Computed values

| Formula | Case | Theory | Remark | Result |
|---|---|---|---|---|
| acetylacetone (enol) adsorbed on amorphous SiO2 with 4.1 Si-CH3 per nm² | coverage 0.69 per nm², intact | rev-vdW-DF2//r2SCAN+rVV10 | not checked against measurements; one small patch, and a learned potential made the glass; at best metastable, as a reacted form is lower in r2SCAN+rVV10 | adsorption energy (negative if bound) -0.55 eV |
| the gas-phase silylation HfCl4 + Si2H6 → Hf(SiH3)Cl3 + SiH3Cl | - | ωB97X-D3(BJ) | - | Hf-Cl distance (reacting bond in the first reactant) 2.31 Å; Hf-Cl Mayer bond order (reacting bond in the first reactant) 1.17; Hirshfeld charge on the Hf in the first reactant 0.66 e; Si-Si distance (reacting bond in the second reactant) 2.33 Å; Si-Si Mayer bond order (reacting bond in the second reactant) 0.95; Hirshfeld charge on the Si at the reaction site in the second reactant 0.2 e |